| Crystal | Symmetry | System | Theory | Formation energy [eV] |
|---|---|---|---|---|
| S6Se2VW3 | Imm2 | neutral sulfur-on-selenium antisite, vs. pure elements, 24 atoms/cell | rVV10 | -0.66 |